Crystal & Space group & Case & Functional & Remark & Result \\
\hline
intermetallic WIr₈ & I4/mmm & (001) facet, 3.8 Å thick film & vdW-DF3-opt1 & doubtful & density of states within about 0.2 eV of the Fermi energy 1.685 states/eV per atom \\
intermetallic V₃Pd₄ & P6/mmm & neutral palladium monovacancy (v_Pd) (14-fold site), cell size N_atoms = 28 & r²SCAN & - & density of states within about 0.4 eV of the Fermi energy 0.932 states/eV per atom \\
gold copper zirconium telluride Au₂CuZrTe₄ & Fmm2 & - & r2SCAN+rVV10 & - & density of states within about 0.4 eV of the Fermi energy 0.580 states/eV per atom \\
CuC₄N₂H₄Cl₂ & C2/m & - & r2SCAN+D3(BJ) & doubtful & CBM effective mass 2.90 m_0 \\
Ga₅In₃S₄Se₄ & P3m1 & bismuth dopant on a selenium site (Bi_Se) (site 4 of 4), 1 out of 12 & SCAN+rVV10 & doubtful: it includes the strain energy of another functional's geometry & energy of substitution 2.49 eV \\
F₄HNa₅ & C2/m & - & GGA-PBEsol & - & formation energy per atom -2.20 eV/atom \\
niobium cobalt germanide NbCoGe & P6₃mc & - & r²SCAN & doubtful: the average over energy may be far from the value at the Fermi level itself, and can even change the other way & density of states within about 0.2 eV of the Fermi energy 0.250 states/eV per atom \\
PdAu5Cu8 & Cmmm & - & EAM (force field) & - & bulk modulus B 142 GPa \\
intermetallic AgPd₇Al & Imm2 & - & GGA-PBEsol & - & volume 14.6 Å^3/atom \\
zirconium tin silicide Zr₅Sn₃Si & P6₃/mcm & gallium dopant on a silicon site (Ga_Si), 1 out of 4 & GGA-PBEsol & - & energy of substitution 0.53 eV \\
Ni₂Si (dinickel silicide) & P-62m & arsenic dopant on a silicon site (As_Si) (11-fold site), 1 out of 9 & BEEF-vdW & doubtful: it includes the strain energy of another functional's geometry & energy of substitution 0.88 eV \\
RuPt4Pd & P4/mmm & - & GGA-PBEsol & - & density of states within about 0.2 eV of the Fermi energy 1.368 states/eV per atom; polycrystalline shear modulus in the Voigt-Reuss-Hill approximation 104.1 GPa; E_Hill 278.1 GPa; second-order elastic constant C11 449.6 GPa; second-order elastic constant C12 182.7 GPa; second-order elastic constant C13 224.3 GPa \\